formula  symmetry  system  functional  remark  defect formation energy [eV]
Ba2SiS4  P2_1/m, monoclinic  neutral vacancy on the Si sublattice, 28-site supercell, all Δμ = 0 relative to the elemental phases  HSE  doubtful: it includes the strain energy of another functional's geometry  4.7
Sr2Rh4AgSn3  P-4m2, tetragonal  neutral interstitial Ar, 30-site supercell, all Δμ = 0 relative to the elemental phases  PET-MAD-S 1.6 (machine-learned potential)  -  4.6
Ge5Si4C  Imm2  neutral Si vacancy (site 2 of 4), 50-atom cell, from the pure elements  r2SCAN+SOC  doubtful: it includes the strain energy of another functional's geometry  2.7
vacancy-ordered double perovskite K2TiCl6  Fm-3m  neutral Cl vacancy, 36-atom cell, from the pure elements  SevenNet-l3i5 (machine-learned potential)  -  1.5
Cd4MnSe4Te  I-4, tetragonal  neutral Te on the Se site, 30-site supercell, all Δμ = 0 relative to the elemental phases  SevenNet-0+D3(BJ) (machine-learned potential)  -  0.5
Ti2Al2Hf2C5  R-3m, rhombohedral  neutral Hf on the Al site, 33-site supercell, all Δμ = 0 relative to the elemental phases  vdW-DF  doubtful: it includes the strain energy of another functional's geometry  0.9
Sc4Ag2InAl  R-3m, rhombohedral  neutral Ag on the Sc site (next to 4 Ag, 3 Al, 1 In and 6 Sc), 32-site supercell, all Δμ = 0 relative to the elemental phases  HSE  doubtful: it includes the strain energy of another functional's geometry  1.0
Ba6AgN  R-3  neutral N vacancy, 32-atom cell, from the pure elements  GGA-PBEsol  -  1.4
InGa2P2Sb  Cm, monoclinic  neutral vacancy on the Ga sublattice (next to 2 P and 2 Sb), 36-site supercell, all Δμ = 0 relative to the elemental phases  vdW-DF-cx  doubtful: it includes the strain energy of another functional's geometry  2.3
Mg2AuAg  P4/mmm, tetragonal  neutral vacancy on the Mg sublattice, 32-site supercell, all Δμ = 0 relative to the elemental phases  HSE  doubtful: it includes the strain energy of another functional's geometry  1.6
MgAg6Al  P4/mmm, tetragonal  neutral vacancy on the Ag sublattice (site 1 of 2), 32-site supercell, all Δμ = 0 relative to the elemental phases  GGA-PBEsol  -  0.9
Cd2Hg3Zn2Te7  Cm, monoclinic  neutral vacancy on the Te sublattice (site 3 of 7), 42-site supercell, all Δμ = 0 relative to the elemental phases  AM05  doubtful: it includes the strain energy of another functional's geometry  2.5